Calculated properties

SiI(CH3)3* dissociation into SiI(CH3)2* and CH3* on Mo(110); harmonic transition-state theory on r2SCAN+rVV10//rev-vdW-DF2 (remark: the same calculation in rev-vdW-DF2 missed its lab check on barriers; the path may rise further; only an estimate, as no saddle converged; further bonds break past the saddle); log₁₀ of the forward rate constant kf (s⁻¹) at 200 °C: 6.5; log₁₀ of the forward rate constant kf (s⁻¹) at 300 °C: 7.7; log₁₀ of the forward rate constant kf (s⁻¹) at 400 °C: 8.5; log10 γ at 300 °C, γ = reaction probability per gas-surface collision: 0.0
reaction Ru(Me-amd)(CO)* → Ru(CO)* + Me-amd* on Ru(10-15), Me-amd: N,N'-dimethylacetamidinate; harmonic transition-state theory on rev-vdW-DF2 (remark: this method missed its lab check on barriers); log₁₀ of the forward rate constant kf (s⁻¹) at 200 °C: 7.7; log₁₀ of the forward rate constant kf (s⁻¹) at 300 °C: 8.6; log₁₀ of the forward rate constant kf (s⁻¹) at 400 °C: 9.3; log10 of the reverse rate constant in s⁻¹ at 300 °C, per site at unit coverages: 5.7